SrLa7Cu3ZnO16 [P1, #1] was studied in r²SCAN, where its formation energy from the elements equals -2.81 eV atom⁻¹.
Within r²SCAN, La2ThPaN4 [P2/m, #10] is found to have a formation energy from the elements of -1.73 eV atom⁻¹.